First-principles data

Compound, Symmetry, System, Functional, Remark, Electron affinity χ [eV], measured
(0001) β-Si3N4 surface, P63/m, 5.8 Å thick film, HSE06@PBE, -, 3.3, Si3N4 (amorphous): electron affinity 2.1 eV
Ga4GeS8, C2/m, "(110) surface, 3.5 Å film", PBE+D3(BJ), "doubtful: the cells may differ in a second way, such as a distortion that only some of them made, so their differences needn't come from the stated change", 4.8, -